First-principles data

With r2SCAN meta-GGA, we obtain for CdCu2GeSe3S in P1 a Γ-point frequency of the computational cell's topmost phonon branch of 324.0 cm^-1 and an energy of mixing ΔE_mix (reference states: Cu2CdGeSe4 and Cu2CdGeS4, both in space group I-4) of 2.931 meV per atom.
With r²SCAN+D4, we obtain for KLiSO4 in I-4 a ΔEf of -2.06 eV/atom.
With HSE06 hybrid DFT, we obtain for HfScS in P4/nmm a density of states within about 0.2 eV of the Fermi energy of 0.531 states/eV per atom.
With DFT (PBEsol), we obtain for CaSrAsCl in R3m an average electron effective mass of 0.44 m_e.